FeCo(110) (Pm-3m)/Fe(110) (Im-3m), coincidence cell 2; r²SCAN+rVV10; W_sep 5.38 J/m²; minimum atom–atom distance between film and substrate 2.42 angstrom; contact potential difference (CPD) -0.0264 eV
P212121 Rb2S5(001) on P63/mmc InSe(0001); r²SCAN+rVV10; W_sep 0.215 J/m²; minimum atom–atom distance between film and substrate 3.46 angstrom; interfacial dipole shift -0.254 eV
Pmn21 Cu2ZnSiS4(010) on I4/mcm BaTe2(100); r²SCAN+rVV10; W_sep 0.450 J/m²; minimum atom–atom distance between film and substrate 2.53 angstrom; interfacial dipole shift 0.0198 eV
HfSe3(001) (P2_1/m)/BaO(100) (Fm-3m); r²SCAN+rVV10; W_sep 0.414 J/m²; minimum atom–atom distance between film and substrate 3.58 angstrom; interfacial dipole shift 1.48 eV
NiAs(10-10) (P6_3/mmc)/InI(010) (Cmcm); r²SCAN+rVV10 (remark: this method failed a lab check: work of separation); W_sep 0.436 J/m²
TiC(100) (Fm-3m)/Pt(100) (Fm-3m), coincidence cell 3; r²SCAN+rVV10; W_sep 3.15 J/m²; minimum atom–atom distance between film and substrate 2.09 angstrom; contact potential difference (CPD) -1.24 eV
Pt3Ge2(100) (Pnma)/Nb4O5(100) (P4_2/nmc); r²SCAN+rVV10; W_sep 3.52 J/m²; minimum atom–atom distance between film and substrate 2.15 angstrom; contact potential difference (CPD) 0.993 eV
YPt2(111) (Fd-3m)/Pt(111) (Fm-3m); r²SCAN+rVV10; W_sep 4.49 J/m²; minimum atom–atom distance between film and substrate 2.55 angstrom; contact potential difference (CPD) -2.15 eV
CaS(100) (Fm-3m)/SrSnO3(010) (Pnma); r²SCAN+rVV10; W_sep 2.06 J/m²; minimum atom–atom distance between film and substrate 2.40 angstrom; interfacial dipole shift 0.119 eV
YZn(110) (Pm-3m)/AlInAs2(100) (P-4m2) [zincblende (110)]; r²SCAN+rVV10 (remark: this method failed a lab check: work of separation); W_sep 1.78 J/m²
GeTe(100) (Fm-3m)/ScVO4(110) (I4_1/amd); r²SCAN+rVV10; W_sep 0.295 J/m²; minimum atom–atom distance between film and substrate 2.01 angstrom; interfacial dipole shift -0.793 eV
F-43m InSb(110) on I4/mmm Rb2CaH4(001); r²SCAN+rVV10; W_sep 0.165 J/m²; minimum atom–atom distance between film and substrate 3.61 angstrom; interfacial dipole shift 0.594 eV
Sc2S3(001) (Fddd)/Si(110) (Fd-3m), coincidence cell 4; r²SCAN+rVV10; W_sep 1.14 J/m²; minimum atom–atom distance between film and substrate 2.24 angstrom; interfacial dipole shift -1.03 eV
TaSi2(0001) (P6_422)/Pt(111) (Fm-3m); r²SCAN+rVV10; W_sep 5.43 J/m²; minimum atom–atom distance between film and substrate 2.33 angstrom; contact potential difference (CPD) -1.55 eV
Fm-3m ScS(100) on Fm-3m KF(100); r²SCAN+rVV10 (remark: this method failed a lab check: work of separation); W_sep 0.602 J/m²
Fm-3m TaC(100) on Pm-3m ZrRu(100), fit 2; r²SCAN+rVV10; W_sep 5.09 J/m²; minimum atom–atom distance between film and substrate 2.00 angstrom; contact potential difference (CPD) -0.394 eV
NbSe2(0001) (P6_3/mmc)/YVO4(100) (I4_1/amd); r²SCAN+rVV10 (remark: this method failed a lab check: work of separation); W_sep 0.386 J/m²
ZnPtF6(01-12) (R-3)/HfO2(010) (Pbca); r²SCAN+rVV10; W_sep 1.56 J/m²; minimum atom–atom distance between film and substrate 1.93 angstrom; interfacial dipole shift 1.25 eV
Pmc21 AlInN2(110) [wurtzite (10-10)] on Fm-3m RbF(100), fit 2; r²SCAN+rVV10; W_sep 0.856 J/m²; minimum atom–atom distance between film and substrate 1.79 angstrom; interfacial dipole shift 2.57 eV
I4/mmm KAgO(110) on P42/mnm TiO2(101); r²SCAN+rVV10; W_sep 0.964 J/m²; minimum atom–atom distance between film and substrate 1.92 angstrom; interfacial dipole shift -3.74 eV
InGaO3(10-12) (P6_3/mmc)/Si(111) (Fd-3m), coincidence cell 2; r²SCAN+rVV10; W_sep 2.61 J/m²; minimum atom–atom distance between film and substrate 1.66 angstrom; interfacial dipole shift 0.301 eV
LaSe(100) (Fm-3m)/BPO4(100) (I-4); r²SCAN+rVV10 (remark: this method failed a lab check: work of separation); W_sep 0.758 J/m²
Nb3Si2(111) (P4/mbm)/LaCu2(0001) (P6/mmm); r²SCAN+rVV10; W_sep 3.49 J/m²; minimum atom–atom distance between film and substrate 2.25 angstrom; contact potential difference (CPD) -0.250 eV
FeAs2(101) (Pnnm)/Ba2ZnO3(001) (C2/c), coincidence cell 2; r²SCAN+rVV10; W_sep 1.19 J/m²; minimum atom–atom distance between film and substrate 1.81 angstrom; interfacial dipole shift 2.52 eV